DFT results

## elementary step CH3OH* → CH2OH* + H* on PF3-covered Ir(111) with 2.9 preadsorbed PF3 per nm², periodic surface cell of 1.03 square nanometres
harmonic transition-state theory on optB88-vdW//rev-vdW-DF2 results
remark: the same calculation in rev-vdW-DF2 missed its lab check on clean surfaces' barriers; any barrier to entering the layer is left out
log10 of the unblocked reaction probability per gas-surface encounter at 300 °C (no blocking by the layer): -3.1

## the reaction HCOOH* → HCO* + OH* on Ru(0001) precovered with 5.9 CO per nm², 1.02 nm² cell
harmonic transition-state theory on optB88-vdW//rev-vdW-DF2 results
remark: the same calculation in rev-vdW-DF2 missed its lab check on clean surfaces' barriers; any barrier to entering the layer is left out
log10 of the unblocked reaction probability per gas-surface encounter at 300 °C (no blocking by the layer): -0.4

## the reaction MoCp2Cl2* → Mo(cyclo[CCHCHCHCH])CpCl2* + H* on Mo(110) precovered with 6.8 Cl per nm², 1.75 nm² cell
harmonic transition-state theory on rev-vdW-DF2 results
remark: this method missed its lab check on clean surfaces' barriers; any barrier to entering the layer is left out; may be too fast, as any rise to the separated fragments isn't counted
log10 of the unblocked reaction probability per gas-surface encounter at 300 °C (no blocking by the layer): 0.0

## elementary step NH3* → NH2* + H* on F-covered Rh(111) with 11.9 preadsorbed F atoms per nm², periodic surface cell of 1.01 square nanometres
harmonic transition-state theory on r2SCAN+rVV10//rev-vdW-DF2 results
remark: the same calculation in rev-vdW-DF2 missed its lab check on clean surfaces' barriers; any barrier to entering the layer is left out; the slab's lower magnetic state isn't used
log10 of the unblocked reaction probability per gas-surface encounter at 300 °C (no blocking by the layer): -4.1